DFT results

formula & system & method & remark & result \\
\hline
α-cristobalite SiO2(101) slab with a surface concentration of 4.9 F atoms per nm² & ligand transfer F* + Si(CH3)3(NMe2) → NMe2* + SiF(CH3)3, which hands NMe2 to a top Si atom (originally bonded to 3 O and 1 F), 1.63 nm² surface cell & r²SCAN+rVV10 & not checked against measurements & adsorption energy of the reactant in the initial state, negative when bound -0.58 eV; ΔE_r from isolated reactants to desorbed products -0.42 eV; reaction energy from the separated reactants to the adsorbed products, before desorption -0.85 eV; energy to desorb the gaseous product 0.43 eV \\
otherwise Cl-covered Si(001)-2×1 & reaction Si3H8(g) → SiH(SiH3)2* + H* (dissociative adsorption) at the two atoms of one dimer (bare Si and bare Si), 2.36 nm² cell & rev-vdW-DF2//r²SCAN+rVV10 & not checked against measurements & pre-reaction adsorption energy (negative = energetically favorable) -0.79 eV; ΔE from reactants at infinite separation to product -2.40 eV \\